First-principles data

| crystal | space group | system | functional | remark | result |
|---|---|---|---|---|---|
| amorphous indium gallium oxide with an atomic In:Ga ratio of 2:1 | - | O atom (neighbours Ga at 1.85 Å (which has 4 O), In at 2.08 Å (5 O), In at 2.31 Å (5 O); 2.19 Å from the defect) at an O vacancy (charge +2; the missing O was bonded to 2 In and 2 Ga; nearest metals In at 2.1 Å, Ga at 2.2 Å, In at 2.2 Å, Ga at 2.5 Å and Ga at 3.7 Å) | HSE06 on r2SCAN geometries | such values missed their lab check; a learned potential made the glass | ¹⁷O C_Q 5.62 MHz; quadrupolar asymmetry parameter η_Q 0.69 |
| monoclinic HfO2 | P21/c | Ca on Hf's site next to a vacancy of O, on the O site with 3 Hf neighbours at a mean 2.08 Å, net spin 0 μB at charge +2 and 1 μB at charge +1, in a metastable form at charge +2 | HISS | may be a broken-symmetry spin state; one charge is never the lowest (negative U); such values missed their lab check | photon energy of vertical emission on electron capture at charge +2, if radiative 4.33 eV |